Simulation summary

crystal & method & remark & binding energy of the free neutral atom to the sheet (positive if bound) [eV] \\
\hline
F_ad on free-standing ML 2H-MoS$_{2}$ at 2% tensile biaxial strain & rev-vdW-DF2 & not checked against measurements & 1.76 \\
an adatom of Sb on free-standing monolayer 1T-ZrS2 & r2SCAN+rVV10 & not checked against measurements & 0.84 \\
free-standing single layer of 1T-SnSe$_{2}$ with one adsorbed platinum atom & r2SCAN+rVV10 & the adatom has sunk in, nearly as a split interstitial; not checked against measurements & 5.42 \\
adsorbed aluminum atom on a freestanding β-Sb monolayer & rev-vdW-DF2 & depends on the cell's size; its spin or shape changed in this method; not checked against measurements & 2.13 \\
adsorbed Ni atom on free-standing monolayer 2H-WSe$_{2}$ under 2% biaxial compressive strain & HSE06 hybrid DFT & not checked against measurements & 1.23 \\
F_ad on free-standing ML 2H-WS$_{2}$ at 2% tensile biaxial strain & rev-vdW-DF2 & not checked against measurements & 1.69 \\
interstitial manganese within the layer of free-standing single-layer 2H-MoTe$_{2}$ & rev-vdW-DF2 & not checked against measurements & 2.87 \\